Computed values

Task: estimate the r²SCAN+rVV10 result for I-4 Ni3P(110) on Fm-3m Ir(110).
Answer: ideal work of separation (W_sep) 3.94 J m-2, minimum distance across the interface d_min 2.26 Å and work function of the film minus that of the substrate -0.17 eV

Q: What does r²SCAN+rVV10 with HSE06 band edges give for ErNiSb(110)/CaMg₂N₂(0001) (remark: 4f levels left out)?
A: The valence-band offset (film minus the substrate) is 1.82 eV and the conduction-band offset (film minus the substrate) is -1.09 eV.

Task: estimate the r²SCAN+rVV10 result for I-42d CuAlTe2(001) on Fd-3m ZnGa2O4(100).
Answer: ideal work of separation (W_sep) 2.17 J m-2, minimum distance across the interface d_min 1.80 Å and interface dipole 0.43 eV

Q: What does r²SCAN+rVV10 give for the Pb(100)/Zr₃GeO₈(001) interface?
A: The minimum distance across the interface d_min is 2.77 Å and the interface dipole is 0.06 eV.

Task: estimate the r²SCAN+rVV10 result for the Ti₃AlC₂(0001)/GaTe(201̄) interface (remark: this method failed a lab check: work of separation).
Answer: ideal work of separation (W_sep) 2.19 J m-2

Task: estimate the a dielectric-dependent hybrid with spin–orbit coupling result for β-Al0.25Ga1.75O3/β-Al0.5In0.25Ga1.25O3 on β-Ga2O3(010).
Answer: conduction-band offset (second layer minus the first layer) 0.001 eV, theoretical energy gap of the first layer 5.240 eV and theoretical energy gap of the second layer 5.172 eV

Q: What does r²SCAN+rVV10 give for the WC-ended ζ-Fe2N-structured W₂C(110)/RuAl(110) interface?
A: The separation work is 4.45 J m-2, the effective work of adhesion min(W_sep, 2γ_metal) is 4.45 J m-2, the contact angle θ is 50 deg and the interface distance d_int is 1.46 Å.

Task: estimate the r²SCAN+rVV10 result for the Pt₂Si(100)/SrS₂(100) interface (remark: this method failed a lab check: work of separation).
Answer: ideal work of separation (W_sep) 1.35 J m-2